r2SCAN+rVV10 run on Rb2MgSnF6 in Fm-3m, cubic finished: E_f = -3.1 eV atom⁻¹
DFT (r2SCAN) run on Bi2WSiO8 in I-4, tetragonal finished: E_f = -2.1 eV atom⁻¹
DFT (r2SCAN) run on SrPd2Cd2 in I4/mmm, tetragonal finished: E_f = -0.4 eV atom⁻¹
DFT (r2SCAN) run on NaInTi2O2 in P-6m2, hexagonal finished: E_f = -1.8 eV atom⁻¹
r2SCAN+rVV10 run on CdN2 in Pnnm, no spin finished: E_f = 0.4 eV atom⁻¹
DFT (r2SCAN) run on Ta4MoC5 in I4/m, tetragonal finished: E_f = -0.5 eV atom⁻¹
r2SCAN+rVV10 run on RbBaInI4 in I212121 finished: E_f = -1.5 eV atom⁻¹
DFT-PBEsol run on TbScNb2O8 in C2 finished: E_f = -3.2 eV atom⁻¹
DFT (r2SCAN) run on Ti3SnB4 in P-6m2, hexagonal finished: E_f = -0.9 eV atom⁻¹
r2SCAN+rVV10 run on ZrIrAs in Pnma finished: E_f = -1.0 eV atom⁻¹
r2SCAN+rVV10 run on CrO2F2 in P-421m, tetragonal finished: E_f = -2.0 eV atom⁻¹
r2SCAN+D4 run on Te2Cl in C2/m finished: E_f = -0.3 eV atom⁻¹
r2SCAN+rVV10 run on K2GaSb2 in Pnma, orthorhombic finished: E_f = -0.5 eV atom⁻¹
DFT (r2SCAN) run on Rb2UTiO6 in R3m, rhombohedral finished: E_f = -2.9 eV atom⁻¹
DFT (r2SCAN) run on AuSiBi in P213 finished: E_f = 0.1 eV atom⁻¹
DFT (r2SCAN) run on NaCa3SbO6 in C2, monoclinic finished: E_f = -2.5 eV atom⁻¹
DFT-PBEsol run on CaPd3Zn2 in P6/mmm finished: E_f = -0.6 eV atom⁻¹
r2SCAN+D4 run on SbOF in P21/c finished: E_f = -1.9 eV atom⁻¹
BEEF-vdW run on GaThSbO6 in P312 finished: E_f = -2.3 eV atom⁻¹
DFT-PBEsol run on Li5Hg3 in P63/mcm, hexagonal finished: E_f = -0.3 eV atom⁻¹
DFT (r2SCAN) run on AlAsF6 in R-3, rhombohedral finished: E_f = -2.9 eV atom⁻¹
DFT (r2SCAN) run on Ta2B in I4/m finished: E_f = -0.6 eV atom⁻¹
DFT (r2SCAN) run on NaZnInTe3 in P21, monoclinic finished: E_f = -0.7 eV atom⁻¹
r2SCAN+rVV10 run on CsAsO2 in C2/m, monoclinic finished: E_f = -1.6 eV atom⁻¹
r2SCAN+rVV10 run on HgTe2O5 in P-1, triclinic finished: E_f = -0.9 eV atom⁻¹
DFT (r2SCAN) run on Zn2(SO4)S in Cc, monoclinic finished: E_f = -1.4 eV atom⁻¹
DFT (r2SCAN) run on YBe2Al2 in I4/mmm, tetragonal finished: E_f = -0.4 eV atom⁻¹
r2SCAN+rVV10 run on SrS3 in P-421m, tetragonal finished: E_f = -1.2 eV atom⁻¹
r2SCAN+rVV10 run on KN3 in Pa-3, cubic finished: E_f = -0.2 eV atom⁻¹; vs experiment: KN3 (I4/mcm): formation enthalpy -1.4 kJ/mol (298 K)
r2SCAN+rVV10 run on TiSb2O6 in R3, rhombohedral finished: E_f = -2.0 eV atom⁻¹
DFT (r2SCAN) run on MoTc3AlB4 in Pmm2, orthorhombic finished: E_f = -0.5 eV atom⁻¹
DFT (r2SCAN) run on NaSrCu2P2 in P-3m1, trigonal finished: E_f = -0.7 eV atom⁻¹